[HSE06 hybrid DFT] interstitial hydrogen close to the interface of m-HfO2(001) with amorphous SiO2, 0.6 Å into the monoclinic HfO2 from interface 2, bonded to 1 O at charge +2, bonded to 1 Hf + 1 Si at charge -1 (remark: one site in one model; the H stays a proton, with its electrons on the stack's own atoms; this method missed its lab check): one third of the trace of the 29Si hyperfine tensor A, atom with the most spin, charge state 0 = -1365.9 MHz
[HSE06 hybrid DFT] wurtzite CdSe (space group P63mc), interstitial O (remark: a lower state may be missing; this method missed its lab check): most positive thermodynamically stable charge state = 1 e, lowest stable charge state = 0.00 e
[r2SCAN+rVV10//rev-vdW-DF2] reaction AlH(N(CH3)2)* → AlH* + N(CH3)2* on Al-terminated θ-CuAl2(001) (remark: the same calculation in rev-vdW-DF2 missed its lab check; the surface itself rearranges): E_TS − E_IS, with the adsorbed reactant as initial state = 1.15 eV
[r2SCAN meta-GGA] Si at the Rh/TiN coincidence phase boundary with (111) planes facing each other and Ti-terminated TiN, minimum-energy site, areal solute density 1/1.00 nm⁻², commensurate 16:13 surface cells, θ = 13.9°, ε(TiN) = -0.4%, -0.4% (remark: an idealized interface, with no sites tried inside the TiN): d_min(Si-Rh) at the Si solute = 2.60 Å, q_Bader of the Si solute = 0.59 e, Hirshfeld magnetic moment of the Si solute = 0.00 μB, V_Voronoi of the Si solute = 13.6 Å3
[transition-state theory on r2SCAN+rVV10] amorphous HfO2 with 6.7×10¹⁴ OH/cm², reaction O-H* + HfCl4 → O-HfCl3* + HCl at a full inhibitor layer of butylphosphonic acid (bound by BuPO3H2 + OH* → PC4H10O3* + H2O; 3.3 per nm²), less one molecule per cell,, surface cell area 1.19 nm², p = 10 Pa (remark: not checked against measurements; an unconfirmed saddle; one patch of a glass that a learned potential made; with estimated vibrations): k_B T² d ln k/dT for the reaction from the adsorbed state at 250 °C = 0.23 eV, log10 of the prefactor of the reaction from the adsorbed state in s⁻¹ at 250 °C = 13.1, log10 k_fwd (k_fwd in s⁻¹, adsorbed reactant) at 250 °C = 10.9, log10 of the reactive uptake coefficient at 250 °C = 0.0
[HSE06 hybrid DFT] quartz (silicon dioxide) (space group P3_221), N–Cu defect pair (N(O)–Cu(i)), lowest-energy configuration for each charge state (remark: energies and stresses disagree on it; not checked against measurements): trace of the relaxation volume tensor for q = +2, E_F at the VBM = 4.9 Å3, relaxation volume for q = +2, E_F at the CBM = 38.6 Å3
[r2SCAN+rVV10] one Ag atom on free-standing single-layer h-BN with one missing B atom, under 4% biaxial tensile strain (remark: this method missed its lab check): binding energy at the most stable site, relative to the free atom (positive = bound) = 4.01 eV, transition-state energy for penetration relative to the free atom = -2.81 eV, energy of the Ag atom at its global minimum site, bulk Ag as reference = -0.84 eV, E_f of the penetration transition state (μ_Ag = bulk Ag) = 0.36 eV, energy of the lowest-energy site referenced to the adatom on the pristine sheet = -3.69 eV, saddle-point energy for permeation through the sheet, relative to an adatom on the pristine sheet = -2.49 eV
[HSE06 hybrid DFT] P21/c monoclinic Hf0.5Zr0.5O2 with 3.12% La and 3.12% Sc cation-site substitution and 1.56% compensating O-site vacancies, no applied stress, one SQS realization with cell contents Hf15Zr15LaScO63 (remark: not checked against measurements): computed band gap E_g (counting any defect levels) = 5.14 eV
[PBEsol on HSE06 geometries] beta-Si3N4 (space group P63/m), Cr on Si's site, charge -2, spin 2, about Cs symmetry, nucleus: Si with 4 N at 1.64 to 1.76 Å, 2.93 Å from the atom with the most spin, mean of 2 alike: net spin within the atom's Voronoi cell = 0.039 electrons
[r2SCAN meta-GGA] wurtzite GaN (space group P63mc), interstitial Pd, in the lowest form on its migration path (remark: a rival form or path lies close; not checked against measurements): trace of the relaxation volume tensor for q = +2, E_F at the VBM = 19.3 Å3, relaxation volume for q = +2, E_F at the CBM = 30.7 Å3
[BEEF-vdW on rescaled rev-vdW-DF2 geometries] N diffusion into the Si-terminated TaSi2(10-12) surface, starting at the energetically preferred surface site and ending at the preferred site in the first 2.15 Å below the surface, 1.0 N atoms/nm² (remark: not checked against measurements): overall electronic energy barrier (w/o ZPVE) = 2.24 eV
[PBE0-D3(BJ)] gas-phase reaction SnH3(NiPr2) → SnH3 + NiPr2 (remark: not checked against measurements): bond dissociation energy at 298 K (as an enthalpy) = 231.9 kJ mol⁻¹, reaction entropy at 298 K and 1 bar = 177 J/(mol K)
[r2SCAN ΔSCF on r2SCAN+rVV10 geometries] clean Rh(111), N atom (bonded to O and N, and to Rh of the surface) of intact adsorbed N2O, θ = 1.01 nm⁻² (remark: at best metastable, as a reacted form is lower): N 1s BE (vs. E_F, one-point calibration to experiment) = 400.93 eV
[r2SCAN + T-matrix and Boltzmann transport] boron nitride (BN) (space group F-43m), substitutional Mo on the B site (MoB), defect density 1e20 cm-3, +1 charge state, 2 unpaired spins, electron-phonon scattering not included (remark: this method missed its lab check on dopants that give free carriers; the defect's scattering is probably a little low; leaves out scattering by the defect's spin or reorientation): decrease in the lattice contribution to the thermal conductivity at room temperature = 62 %, extra thermal resistivity at room temperature = 2.0 m K/kW
[CCSD(T)//ωB97X-D3(BJ)] FeI⁺ formation from gas-phase FeI2 (e⁻ + FeI2 → FeI⁺ + I + 2e⁻) (remark: not checked against measurements; includes a large, rough spin-orbit shift): thermodynamic energy threshold E_thr at 0 K = 11.03 eV
[PBE0-D3(BJ)] gaseous Hf(hmds)(OMe)3, hmds: bis(trimethylsilyl)amido: Hf-N bond distance, center to ligand = 2.065 Å, Hf-O bond distance, center to ligand = 1.916 Å, q(Hf) of the central atom, IAO = 1.53 e, central-atom Hf charge from Bader charge analysis = 2.64 e
[RPBE//rev-vdW-DF2] elementary step PF3* + * → PF2* + F* on CoSi2(111) with Si termination (remark: not checked against measurements): ΔE_rxn (species adsorbed separately) = 0.09 eV
[DFT (PBEsol)] Ruddlesden-Popper Sr3Zr2O7, (001) film at 0% biaxial strain, space group Cmc21, the ideal Ruddlesden-Popper cell's axes a ≤ b, single domain at 0 K and fixed strain (remark: not checked against measurements): smallest principal static dielectric constant ε_s,min = 19.2, second-largest eigenvalue of the total (electronic + ionic) dielectric tensor = 29.1, ε_static (largest eigenvalue) = 36.0
[HSE06 on r2SCAN geometries] zirconium boride (ZrB2) (space group P6/mmm), Ru diffusion via vacancies, on the Zr sublattice, in a pair with one Zr vacancy (remark: not checked against measurements; an upper bound; a hybrid on so coarse a k-mesh is unreliable in a metal; activation energies built on it missed their lab check): migration barrier within the (001) plane = 5.14 eV
[rev-vdW-DF2//r2SCAN+rVV10] clean W(110), inhibitor layer of ethanethiol (bound by EtSH → C2H5S* + ½ H2), lateral cell area: 1.48 nm² (remark: r2SCAN+rVV10 missed its lab check on layers' densities and losses): ΔE_rxn per added molecule, 4.7 → 5.4 nm⁻² = -1.75 eV
[HSE06 on r2SCAN geometries] amorphous In-Ga-Zn oxide (In:Ga:Zn = 1:2:1), O atom (bonded to 1 In, 1 Ga and 1 Zn; to 2 In, 1 Ga and 1 Zn without the defect; 3.72 Å from the defect) at an O vacancy holding one H (charge +1; as H on metal; the missing O was bonded to 1 In and 2 Ga; nearest metals Ga at 1.9 Å, In at 2.0 Å, Ga at 2.9 Å, In at 3.1 Å and Zn at 3.3 Å) (remark: such values missed their lab check; a learned potential made the glass; includes a lasting rearrangement of the glass; the sign means little, as η is near 1): oxygen-17 quadrupolar coupling C_Q = 2.63 MHz
[r2SCAN ΔSCF] InGaZnO4 with an amorphous structure, O atom (of a hydroxyl; neighbours In at 2.05 Å (which has 5 O), In at 2.15 Å (6 O); H at 0.999 Å; 1.0 Å from the defect) at an O vacancy holding two H (charge +2; as one H on metal and a hydroxyl; the missing O was bonded to 3 In and 1 Zn; nearest metals Zn at 1.7 Å, In at 2.2 Å, In at 2.3 Å, In at 2.5 Å and Zn at 3.0 Å) (remark: a learned potential made the glass; without the cell's charged background, about 0.2 eV higher per unit of positive charge): ΔE_B(O 1s) with respect to the pristine-film O average = 0.47 eV
[PBEsol ΔSCF on r2SCAN+rVV10 geometries] clean Co(0001), O atom (bonded to H and C) of intact adsorbed acetic acid, θ = 1.19 nm⁻² (remark: not checked against measurements): O 1s core-electron binding energy shift (ΔCEBE) from the O with bonded neighbours H and C in AcOH vapour, once the pre-adsorption work function is added to the surface value = -1.42 eV
[transition-state theory with Eckart tunneling on CCSD(T)//ωB97X-D3(BJ)] gas-phase ligand-exchange reaction NbCl5 + SiH2I2 → NbCl4I + SiH2ClI (remark: not checked against measurements; its basis overbinds saddles with such heavy atoms, so the barrier is probably too low): log₁₀[k_∞(100 °C)/(cm³ molec⁻¹ s⁻¹)] = -24.3, log₁₀[k_∞(200 °C)/(cm³ molec⁻¹ s⁻¹)] = -22.4, log₁₀[k_∞(300 °C)/(cm³ molec⁻¹ s⁻¹)] = -21.2, log₁₀[k_∞(400 °C)/(cm³ molec⁻¹ s⁻¹)] = -20.3